DFT results

Q: What does r²SCAN+rVV10 give for rhombohedral WMoTe<sub>4</sub> [R3m, no. 160]?
A: The formation enthalpy is -0.19 eV atom⁻¹.

Q: What does HSE06 give for cubic Mg<sub>3</sub>Zn<sub>5</sub>Ge<sub>4</sub> [P-43m, no. 215]?
A: The formation enthalpy is -0.09 eV atom⁻¹.

Task: estimate the HSE06 result for Bi2CeLi3 [P-3m1].
Answer: formation enthalpy -1.00 eV atom⁻¹

Task: estimate the PET-OMat-S (machine-learned potential) result for BaSr2CaSe3S [Pm].
Answer: formation enthalpy -2.02 eV atom⁻¹

Task: estimate the PET-OMat-S (machine-learned potential) result for cubic V<sub>6</sub>SnGe [Pm-3, no. 200].
Answer: formation enthalpy -0.18 eV atom⁻¹

Q: What does PBEsol give for trigonal Na<sub>6</sub>OTe<sub>2</sub> [P-3m1, no. 164]?
A: The formation enthalpy is -1.01 eV atom⁻¹.

Task: estimate the WC result for orthorhombic Ga<sub>4</sub>AlP<sub>4</sub>As [Imm2, no. 44] (remark: doubtful: it includes the strain energy of another functional's geometry).
Answer: formation enthalpy -0.42 eV atom⁻¹

Q: What does optB88-vdW give for TiPd6In [P4/mmm] (remark: doubtful: it includes the strain energy of another functional's geometry)?
A: The formation enthalpy is -0.56 eV atom⁻¹.

Q: What does r2SCAN give for Mg3ZnZr4Bi4 [I4mm]?
A: The formation enthalpy is -0.41 eV atom⁻¹.

Q: What does SevenNet-0 (machine-learned potential) give for orthorhombic IrAsTe [Pmn2<sub>1</sub>, no. 31]?
A: The formation enthalpy is -0.40 eV atom⁻¹.

Task: estimate the r2SCAN result for orthorhombic CdHgZnTe<sub>3</sub> [Pmm2, no. 25].
Answer: formation enthalpy -0.43 eV atom⁻¹

Q: What does rSCAN give for monoclinic Li<sub>6</sub>YLuAs<sub>4</sub> [C2/m, no. 12] (remark: doubtful: it includes the strain energy of another functional's geometry)?
A: The formation enthalpy is -1.13 eV atom⁻¹.

Q: What does optB88-vdW give for tetragonal BaPb<sub>2</sub>SnTe<sub>4</sub> [P4/mmm, no. 123]?
A: The formation enthalpy is -0.73 eV atom⁻¹.

Task: estimate the PET-MAD-S 1.6 (machine-learned potential) result for Pd5Al [C2/m].
Answer: formation enthalpy -0.44 eV atom⁻¹

Q: What does LDA give for cubic Zr<sub>6</sub>PtCu [Pm-3, no. 200]?
A: The formation enthalpy is -0.31 eV atom⁻¹.

Task: estimate the PET-OMat-S (machine-learned potential) result for orthorhombic Al<sub>3</sub>GaN<sub>2</sub>P<sub>2</sub> [Cmm2, no. 35].
Answer: formation enthalpy -0.64 eV atom⁻¹